At the transition-state theory on r2SCAN+rVV10 level, (1,3-cyclohexadiene)(p-cymene)ruthenium adsorbed on a full inhibitor layer of acetic acid (bound by AcOH + OH* → C2H3O2* + H2O; 3.4 per nm²), less one molecule per cell, on amorphous SiO$_{2}$ with 4.1 OH/nm² (1.45 nm² cell) (remark: not checked against measurements; one patch of a glass that a learned potential made; the slab has a lower form; with estimated vibrations) shows a k$_{B}$ T² d ln k$_{des}$/dT for molecular desorption at 250 °C of 0.81 eV, a log10(ν$_{des}$ / s⁻¹) for desorption of the intact molecule at 250 °C of 18.9, a log10 of the rate constant for non-dissociative desorption in s⁻¹ at 150 °C of 9.2, a log10 of the rate constant for non-dissociative desorption in s⁻¹ at 250 °C of 11.1 and a log10 of the rate constant for non-dissociative desorption in s⁻¹ at 350 °C of 12.3.